{"formula": "Ru(0001) with a quarter monolayer of atomic oxygen adsorbed at hcp hollows in a (2×2) arrangement", "case": "O atom (bonded to 3 Ru of the surface; one of 2 alike) of reacted RuO4 (split into O2Ru (on Ru) and 2 × O (on Ru)), adsorption density 0.99 nm⁻²", "xc": "r2SCAN+rVV10", "remark": "other products may be lower", "shortest bond length O-Ru (to the surface) [Å]": 1.92, "longest bond length O-Ru (to the surface) [Å]": 2.04, "height above the adsorbate-free surface's top heavy atom [Å]": 0.1}